| formula | space group | case | method | remark | density of states within about 0.4 eV of the Fermi level [states/eV per atom] |
|---|---|---|---|---|---|
| NiAs-type CuSn | P6_3/mmc, #194 | - | DFT-PBE | - | 0.363 |
| Sn | Cmce | Pb substituting for Sn (11-fold site), 3.12% Pb | DFT-PBE | - | 0.535 |
| MoNb | Cmmm, #65 | V(Mo)^{×}, 32-atom supercell at -1.5% (100) epitaxial strain | DFT-PBE | - | 0.756 |
| ordered TiS1.5Se0.5 | P3m1, #156 | V(Se)^{×}, supercell of 24 atoms | PBE+D3(BJ) | doubtful | 0.419 |